Computed values

orthorhombic Ti-Ta-Nb compound Ti5Ta2Nb (Fmm2), neutral vacancy on the Ti sublattice (site 1 of 3), 32-atom cell, from the pure elements / r²SCAN+SOC (remark: doubtful: it includes the strain energy of another functional's geometry) / energy of formation: 2.38 eV
orthorhombic Tl2Cu2SnSe4 (thallium copper tin selenide) (Fmm2), (110)-oriented surface, 16.0 Å film / SevenNet-0 (machine-learned potential) / specific surface energy: 0.08 J m⁻²
Mg3InLa2PtLi (Cm) / hybrid DFT (HSE06) (remark: doubtful: it includes the strain energy of another functional's geometry) / mixing enthalpy with respect to Amm2 Mg4La2PtLi and Amm2 In4La2PtLi: -10.78 meV atom⁻¹
BaCaIrGa (R3m) / PET-OMat-S (machine-learned potential) / ΔH_f: -0.42 eV per atom
rhombohedral Cu-In compound Cu7In6 (R-3m), (10-11)-oriented surface, 13.3 Å film / AM05 / DOS within ~0.2 eV of E_F: 0.302 states/eV per atom
Ti3Pd5 (P4/mmm), Mn substituting for Ti (next to 9 Pd and 5 Ti), 1 in 12 / DFT (PBEsol) / DOS within ~0.4 eV of E_F: 0.723 states/eV per atom / spin polarization near the Fermi level: -3.21 % / net spin magnetisation per cell: 4.098 μ_B / largest local spin magnetic moment μ_spin: 3.751 μ_B
monoclinic Mg-Pt-Pd compound MgPt5Pd2 (C2/m), In atom occupying a Pd lattice site, 1 in 8 / AM05 (remark: doubtful: it includes the strain energy of another functional's geometry) / substitution energy: -1.29 eV
orthorhombic Sn2SbSe4 (Fdd2) / rMS-RPBEl (remark: doubtful: it includes the strain energy of another functional's geometry) / ΔH_f: -0.22 eV per atom
orthorhombic NiGe (Pnma) / MACE-MPA-0 (machine-learned potential) / ΔH_f: -0.31 eV per atom
monoclinic Nb2IrSi2 (niobium iridium silicide) (C2/m), neutral H interstitial, 30-atom cell / DFT (r2SCAN) / DOS within ~0.4 eV of E_F: 0.428 states/eV per atom
hexagonal Zr-In compound Zr5In3 (P6_3/mcm), neutral In on the Zr site (8-fold site), 32-atom cell / r²SCAN+SOC / DOS within ~0.4 eV of E_F: 0.903 states/eV per atom
orthorhombic Sc-Pd-Ga compound Sc4PdGa3 (Pmm2), neutral C interstitial, 32-atom cell, from the pure elements / rev-vdW-DF2 (remark: doubtful: it includes the strain energy of another functional's geometry) / energy of formation: -0.10 eV
CrB-type ScSi, (100)-oriented surface, 9.9 Å film / vdW-DF3-opt2 (remark: doubtful: it includes the strain energy of another functional's geometry) / specific surface energy: 2.08 J m⁻²
SrB2MnO6 (R-3) / WC / largest local spin magnetic moment μ_spin: 2.741 μ_B
hexagonal Zr6GaSb2 (zirconium gallium antimonide) (P-62m) / DFT (r2SCAN) / bulk modulus B: 117 GPa
hexagonal HfZrSnN (hafnium zirconium tin nitride) (P-6m2), neutral Zr on the Hf site, 32-atom cell, from the pure elements / DFT (PBEsol) / energy of formation: -0.25 eV
trigonal InGaAl4P6 (indium gallium aluminum phosphide) (P3m1), neutral vacancy on the Al sublattice (site 2 of 4), 36-atom cell / TASK / net spin magnetisation per cell: 3 μ_B / largest local spin magnetic moment μ_spin: 0.333 μ_B
monoclinic wolframite ScNbO4, Mn atom occupying a Nb lattice site, 1 in 4 / PBEsol+DMFT / largest persistent d-electron local moment in the paramagnet: 2.272 μ_B / largest instantaneous d-shell moment m_inst: 2.658 μ_B
orthorhombic Sc2InN3 (scandium indium nitride) (Pmmm) / DFT (LDA) / computed widest DOS gap near the Fermi level E_F: 0.611 eV / computed occupied-unoccupied gap: 0.611 eV
tetragonal NaAg2AsO4 (I-42m), (100)-oriented surface, 9.9 Å film / DFT (LDA) (remark: doubtful: it includes the strain energy of another functional's geometry) / specific surface energy: 0.73 J m⁻²
TaTiW2Mo2 (I4/mmm) / DFT (r2SCAN) / ΔH_f: -0.12 eV per atom
tetragonal Ba2Pb6Se5S3 (I4/mmm) / DFT (PBEsol) / ΔH_f: -0.90 eV per atom
tetragonal Ta-Zn compound TaZn3 (P4/mmm), Al atom occupying a Zn lattice site (next to 4 Ta and 8 Zn), 1 in 24 / r²SCAN+SOC (remark: doubtful: it includes the strain energy of another functional's geometry) / substitution energy: 0.09 eV
tetragonal Al2CO (I-42d) / DFT (r2SCAN) / lattice parameter a: 4.409 Å / unit cell dimension c: 9.171 Å
tetragonal ZnPbSe2 (zinc lead selenide) (P4/mmm) / MACE-MPA-0 (machine-learned potential) / mixing enthalpy with respect to Fm-3m PbSe and Fm-3m ZnSe: 163.8 meV atom⁻¹
orthorhombic Nb-Cu-Sn compound NbCuSn (Pnma) / DFT (PBEsol) / DOS within ~0.4 eV of E_F: 0.337 states/eV per atom / isotropic shear modulus μ (Hill approximation): 60.92 GPa / VRH-averaged elastic modulus E: 160.9 GPa / ν_VRH: 0.321 / isotropic aggregate V_P: 5.040 km/s / polycrystalline transverse sound velocity: 2.589 km/s
tetragonal Pt-Cu-Al compound PtCu2Al (I-4m2), (100)-oriented surface, 5.6 Å film / DFT (r2SCAN) (remark: doubtful) / DOS within ~0.2 eV of E_F: 0.303 states/eV per atom
CsFeGaF6 (P312), (11-20) surface, 10.8 Å film / DFT (PBEsol) / CBM depth below vacuum: 3.75 eV
trigonal Hf5Si4 (hafnium silicide) (P-31m), neutral vacancy on the Si sublattice (8-fold site), 54-atom cell, Si-rich / WC (remark: doubtful: it includes the strain energy of another functional's geometry) / energy of formation: 1.13 eV
orthorhombic LaFe2AsN (Cmcm) / PBEsol+DMFT / largest persistent d-electron local moment in the paramagnet: 0.592 μ_B / largest instantaneous d-shell moment m_inst: 1.942 μ_B / quasiparticle mass enhancement: 1.737
monoclinic CaScAuTe3 (calcium scandium gold telluride) (P2_1/m) / hybrid DFT (HSE06) (remark: doubtful: it includes the strain energy of another functional's geometry) / ΔH_f: -1.21 eV per atom
M-YTaO4 (C2/c), Te atom occupying a Ta lattice site, 1 in 4 / MS2 (remark: doubtful: it includes the strain energy of another functional's geometry) / substitution energy: 7.25 eV